At the PBEsol level, the step along [-12-10] (that of faces tilted towards (0001)) on the (10-11) surface of Co (P63/mmc) (unreconstructed, terrace ending in a close pair of planes, one layer high, from the vicinal (30-34) surface with terraces 14.5 Å wide, second lowest-energy edge termination in PBEsol, whose least coordinated atom is Co with 7 neighbours) (remark: the same calculation in r2SCAN+rVV10 missed its lab check; depends on the convention for the terraces' area, here their perpendicular projection) shows a step formation energy E_step per unit cell along the step of 288 meV and a step energy per unit length of 117.6 meV/Å.